Calculated properties

pristine NiSi(010) in the Pnma setting with b as the smallest lattice parameter, surface Si atom (bonded to 4 Ni and Si, and to C of the adsorbate; 0.1 Å above the adsorbate-free surface's top heavy atom; one of 2 alike) beside intact adsorbed CpH, coverage 0.89 × 10¹⁴ cm⁻² by RPBE ΔSCF on r2SCAN+rVV10 geometries (remark: its lab check passed, but had no case like this; the thin slab distorts; the surface is metastable, as it has a lower form) → core-level Si 2p3/2 binding energy (from the Fermi level, calibrated to one measured line) 99.36 eV, core-level Si 2p3/2 binding-energy shift (relative to the substrate's own line) -0.32 eV
Si(100)-(2×1):F with F–Si–Si–F dimers, surface Si atom (bonded to 3 Si, and to N of the adsorbate; 1.4 Å below the adsorbate-free surface's top heavy atom) beside reacted Sn(NMe2)4 (split into C6H18FN3Sn (with F from the slab, with no bond to the surface) and C2H6N (on Si)), coverage 0.85 × 10¹⁴ cm⁻² by r2SCAN ΔSCF on r2SCAN+rVV10 geometries (remark: its lab check passed, but had no case like this; other products may be lower) → core-level Si 2p3/2 binding energy (from the vacuum level of the adsorbate-free surface, calibrated to one measured line) 105.98 eV, core-level Si 2p3/2 binding-energy shift (relative to the substrate's own line) 0.43 eV, initial-state part of the Si 2p3/2 shift (relative to the substrate's own line) 0.09 eV, final-state (screening) part of the Si 2p3/2 shift (relative to the substrate's own line) 0.34 eV
pristine β-Si3N4(0001), surface Si atom (bonded to 3 N, and to Cl of the adsorbate; 0.3 Å below the adsorbate-free surface's top heavy atom; Si-N 1.70 to 1.76 Å, Si-adsorbate Cl 2.08 Å; one of 2 alike) beside intact adsorbed Si2Cl6, coverage 0.67 × 10¹⁴ cm⁻² by PBEsol ΔSCF on r2SCAN+rVV10 geometries (remark: its lab check passed, but had no case like this; the surface is metastable, as it has a lower form; partly dissociated, with a bond stretched by over 18%; at best metastable, as a reacted form is lower) → core-level Si 2p3/2 binding energy (from the vacuum level of the adsorbate-free surface, calibrated to one measured line) 107.70 eV, core-level Si 2p3/2 binding-energy shift (relative to the substrate's own line) 0.97 eV